| crystal | space group | case | experiment | theory | theoretical band gap [eV] |
|---|---|---|---|---|---|
| monoclinic InGaAl₆N₈ | Pm, #6 | - | - | HSE06@PBE | 3.77 |
| monoclinic Na₃HF₂ | C2/m, #12 | +0.8% uniaxial strain along [100] | - | PBE | 4.22 |
| Na3Sb | Pmm2 | +0.8% uniaxial strain along [010] | Na3Sb (hexagonal, Na3As type, P63/mmc): band gap 1.1 eV (n-type) | r²SCAN | 0.00 |
| monoclinic PdPtBr₄ | Pc, #7 | - | - | PBEsol | 1.01 |